Simulation summary

With DFT (r2SCAN), we obtain for Ti3Co2Ga3 (space group P4/mmm, no. 123) a bulk modulus of 135 GPa.
Calculations on Al2Ti7O15 (space group C2/m) (double counting: fixed, bands: r2scan, kelvin: 600) with r2SCAN+DMFT at 600 K with a fixed double counting, paramagnetic, with an assumed rate for phonons (remark: with mostly assumed scattering) yield a paramagnet's resistivity at 600 K by DMFT of 289 μΩ cm.
Calculations on potassium molybdate (K2MoO4) (space group C2/m, no. 12) with r2SCAN+rVV10 yield a bulk modulus of 35 GPa.
Calculations on NaAcS2 (space group R-3m, no. 166) with DFT (r2SCAN) yield a volume of 27.5 Å³ per atom.
Calculations on Li2LaTa2O7 (space group I4/mmm) with DFT (r2SCAN) yield a formation energy of -3.04 eV per atom.
Calculations on La2ZnO4 (space group P42/ncm) (temperature: 900, bands: hse06, carriers: electrons, doping: 19) with perturbation theory (r2SCAN) yield an electronic permittivity, as AMSET was given it of 4.7.
With DFT (r2SCAN), we obtain for Sr2Rh12Si7(20-21) surface (space group P-6, no. 174) a surface energy of 1.83 J/m².
Calculations on the (100) surface of NaGaTe2 (space group I4/mcm) with r2SCAN+rVV10 yield a surface energy of 0.29 J/m².
Calculations on Ta8Ir (space group I4/mmm, no. 139) with r2SCAN+rVV10, from the optical spectrum yield a plasma energy of the free electrons of 5.31 eV.
With r2SCAN+rVV10, we obtain for BiSc(BO3)2 (space group R-3, no. 148) a shear modulus of 64 GPa and a Young's modulus of 169 GPa.
Calculations on Cu2SiS3 (space group Cmc21) with hybrid DFT (HSE06) yield a net magnetic moment of 0.00 μB per atom.
With DFT (r2SCAN), we obtain for W2P3 (space group C2/m, no. 12) a volume of 15.6 Å³ per atom.